First-principles data

The (V_Zr + H_i) complex in zircon (ZrSiO4) (charge -3, atom: Zr with 8 O at 1.98 to 2.44 Å, 3.5 Å from the defect) was studied in r2SCAN meta-GGA, where its Bader charge of Zr (ground state) equals 2.73 e and its change in the Bader charge of Zr (from the perfect crystal) equals -0.02 e.